Simulation summary

According to RPBE at r2SCAN's lattice, a nearest-neighbor Hᵢ–Sc_Si pair in 4H-silicon carbide (4H polytype, charge state -2, point group Cs) has a mean bond length d_H–Si from the defect H to its 3 nearest Si atoms (96-atom host supercell, 1×1×1 k-mesh) of 1.845 Å.